Simulation summary

| Compound | Space group | Case | experimental value | Theory | Remark | Result |
|---|---|---|---|---|---|---|
| trigonal MgBrI | P3m1, no. 156 | - | - | PET-MAD-S 1.6+D3(BJ) (machine-learned potential) | - | mean atomic volume 30 Å3/atom |
| hexagonal IrRuPd2Ge2 | P-6m2, no. 187 | on the lattice of Pd2RuNiGe2 | - | DFT (PBEsol) | - | average DOS within approximately ±0.2 eV of the Fermi level 0.692 states/eV per atom |
| monoclinic ordered WSe0.25S1.75 | Cm, no. 8 | - | - | DFT (PBE) | - | calculated energy band gap 0.9 eV |
| delta3-molybdenum mononitride | - | +1% biaxial strain in the (0001) plane | - | DFT (PBE) | - | strain energy per atom 3.422 meV per atom; average of the two in-plane principal stresses (tension taken as positive) 5.644 GPa |
| hexagonal TiWTaN3 | P-6, no. 174 | - | - | MACE-MPA-0 (machine-learned potential) | - | shear modulus (VRH average) 65.01 GPa; Young's modulus (Voigt–Reuss–Hill average) 181.5 GPa; elastic tensor component C11 346.0 GPa; elastic tensor component C12 287.0 GPa; elastic tensor component C13 208.1 GPa; elastic tensor component C33 534.9 GPa |
| monoclinic Zr2CN | C2/m, no. 12 | - | - | PET-OMAD-S (machine-learned potential) | - | mean atomic volume 12 Å3/atom |
| tetragonal Ge2SnTiO6 | P4/mmm, no. 123 | - | - | SevenNet-0 (machine-learned potential) | without LO-TO splitting | highest-frequency Γ mode without LO–TO splitting 865 cm⁻¹ |
| L21 GaMnNi2 | - | +4.5% biaxial strain in the (111) plane | unstrained GaMnNi2 (L2_1, Fm-3m): ordered moment 2.74 μB (for Mn, extrapolated to 0 K by fit, polarised neutron scattering) | rev-vdW-DF2 | - | average DOS within approximately ±0.2 eV of the Fermi level 0.700 states/eV per atom; Fermi-surface average of v_F 4.173 10⁵ m/s; degree of spin polarisation around E_F -32.16 %; highest spin moment of any atom 3.364 μB |
| TiSe2O6 | P21/c | - | - | SevenNet-l3i5 (machine-learned potential) | - | E_form -1.5 eV atom⁻¹ |
| hexagonal WN2 (tungsten dinitride) | P63/mmc, no. 194 | +1.2% uniaxial strain along [0001] | - | DFT (PBE) | - | average lateral strain -0.305 % |
| ordered GeS0.5Se0.5 | - | 2D form, +1% biaxial strain in its plane | - | PET-OMat-S (machine-learned potential) | doubtful: it relaxed to a cell whose proportions differ from the given one's by over 8% | strain energy per atom 1.168 meV per atom; average in-plane stress σ_2D (+ tensile, − compressive) 0.430 N/m |
| tetragonal Hf2LaKS6 | P4/mmm, no. 123 | - | - | DFT (PBEsol) | - | mean atomic volume 23 Å3/atom |